| crystal | symmetry | case | method | remark | theoretical band gap [eV] | lab value |
|---|---|---|---|---|---|---|
| Ga₂BAlN₃Sb | Pm, #6 | - | HSE | - | 0.00 | - |
| PtSeSO₈ | Cm, #8 | -1.6% (010) biaxial strain | HISS | - | 4.64 | - |
| Hg₅ZnS₅Te | Cm, #8 | - | r²SCAN0 | - | 1.40 | - |
| Sr₃Lu₂O₅Te | P4/mmm, #123 | at the lattice parameters of Sr₃Sc₂O₅Te | r²SCANh | - | 3.21 | - |
| RuPtO₄ (ruthenium platinum oxide) | Cmmm, #65 | -2.4% (001) biaxial strain | GGA-PBEsol | - | 0.00 | - |
| LaYS₂ (lanthanum yttrium sulfide) | R3̄m, #166 | - | WC+SOC | - | 0.00 | - |
| In₃As₂Sb | I4̄m2, #119 | - | PBEsol0 | doubtful: the run may have ended in a false, metastable or unconverged electronic or spin state | 0.35 | - |
| SrAlSi (strontium aluminum silicide) | P4/nmm, #129 | at the lattice parameters of CaAlSi | N12 | - | 0.00 | unstrained SrAlSi (phase not stated): band gap = 0 eV (a metal, no gap) |
| CuO (cupric oxide) | P4₂/mmc, #131 | - | r²SCAN | - | 0.00 | - |
| FrRbTiCl₆ (francium rubidium titanium chloride) | F4̄3m, #216 | at the lattice parameters of FrCsTiCl₆ | HSE | - | 3.69 | - |
| LiZrSe₂ (lithium zirconium selenide) | P3̄m1, #164 | +1.5% strain applied along the [0001] axis | HSE | - | 0.00 | - |
| GeS₂ (germanium disulfide) | Fdd2, #43 | - | GGA-PBEsol | - | 2.36 | GeS2 (phase not stated): band gap = 3.4 eV |
| monoclinic hafnium oxide | P2₁/c, #14 | - | DD-RSH-CAM | - | 6.68 | band gap = 5.7 eV (monoclinic) |
| TaPd₃ intermetallic | Fmmm, #69 | - | WC | - | 0.00 | - |
| baddeleyite-type TaNO | - | +2% (001) biaxial strain | DD-r²SCANH | - | 3.15 | unstrained TaNO (P21/c): band gap = 2.5 eV (approximate value) |
| Y₂ZnGa intermetallic | Immm, #71 | - | GGA-PBEsol | - | 0.00 | - |